Simulation summary

Sc<sub>2</sub>MoMn (P4mm); r2SCAN; plasma frequency 2.74 eV; root-mean-square Fermi velocity 2.40 ×10⁵ m/s; ρ·λ 16.8 ×10⁻¹⁶ Ω m²; minimum plasma frequency 1.71 eV; largest principal plasma frequency 3.14 eV; resistivity–mean free path product along the best axis 12.9 ×10⁻¹⁶ Ω m²
LaBi<sub>7</sub>Ti<sub>6</sub>O<sub>24</sub> (P1); r2SCAN; mean Bader effective charge Q<sub>B</sub> of La 2.18 e; mean Bader effective charge Q<sub>B</sub> of Bi 1.99 e; mean Bader effective charge Q<sub>B</sub> of Ti 2.31 e; mean Bader effective charge Q<sub>B</sub> of O -1.25 e
FrK<sub>2</sub>Yb(PO<sub>4</sub>)<sub>2</sub> (P-3m1); r2SCAN shifted to the HSE06 gap; RI (long-wavelength limit) 1.60; ε<sub>∞</sub> 2.56; refractive index at 589 nm 1.61; birefringence Δn at long wavelengths 0.001; birefringence Δn at 589 nm 0.000; Abbe number V<sub>d</sub> 60
AgAu4Zn4 (I4/m); r2SCAN; average volume per atom 16.1 A^3/atom